orthorhombic Ba2Cu3S5 (space group #65) was studied in WC, where its atomic volume equals 23 Å3/atom.